[HISS] Cs2Se (010) (Fdd2, orthorhombic), 14.4 Å thick: E_vac − E_CBM = 0.66 eV
[rev-vdW-DF2] AlGa3Te3Se (Cm): a-axis lattice constant = 6.960 Å, lattice parameter b = 4.026 Å, c = 16.74 Å, density = 4.943 g cm⁻³, avg. NN distance rNN = 2.553 Å, average bond length from Al to its 4 closest atoms = 2.529 Å
[PBEsol+SOC] HoAu2 (I4/mmm), (100) surface, 3.7 Å film: magnetic moment = 1.15 μ_B/atom
[hybrid DFT (HSE06)] ReTl2Cl6 (Fm-3m, cubic), tellurium on the chlorine site (TeCl), site fraction 1/24 (remark: not the ground state; doubtful: the cell's symmetry or starting geometry may have kept it from a lower structure): calculated widest band gap in the vicinity of the Fermi level = 1.041 eV